DFT results

amorphous SiO2 with 4.1 OH/nm², reaction O-H* + InMe3 → O-InMe2* + CH4 (InMe3 = trimethylindium), cell footprint 1.45 nm², gas pressure set to 10 Pa
functional: transition-state theory on optB88-vdW//r2SCAN+rVV10
remark: r2SCAN+rVV10 missed its lab check on sticking probabilities; one patch of a glass that a learned potential made; the slab has a lower form
log10 of the site-normalized net reaction rate in s⁻¹ at 150 °C, with competing channels neglected: 4.3
log10 of the site-normalized net reaction rate in s⁻¹ at 250 °C, with competing channels neglected: 4.2
log10 of the site-normalized net reaction rate in s⁻¹ at 350 °C, with competing channels neglected: 4.0
log10 of the site-normalized net reaction rate in s⁻¹ at 450 °C, with competing channels neglected: 3.6

amorphous Si3N4 with surface densities of 4.3 NH2 and 4.3 NH per nm², reaction [C5H7O2]* + Ru(PhEt)(Et-chd) → [C5H7O2]Ru(PhEt)* + Et-chd (Ru(PhEt)(Et-chd) = (1-ethyl-1,4-cyclohexadiene)(ethylbenzene)ruthenium) at a full inhibitor layer of acetylacetone (enol) (bound by Hacac + NH2* → C5H7O2* + NH3; 3.4 per nm²), less one molecule per cell,, cell footprint 1.16 nm², gas pressure set to 10 Pa
functional: transition-state theory on optB88-vdW//r2SCAN+rVV10
remark: not checked against measurements; its edge-sharing tetrahedra may be unusually reactive; no saddle was found; one patch of a glass that a learned potential made; the products lie above the transition state; the slab has a lower form; with estimated vibrations
log10 of the site-normalized net reaction rate in s⁻¹ at 150 °C, with competing channels neglected: -19.3
log10 of the site-normalized net reaction rate in s⁻¹ at 250 °C, with competing channels neglected: -14.7
log10 of the site-normalized net reaction rate in s⁻¹ at 350 °C, with competing channels neglected: -11.6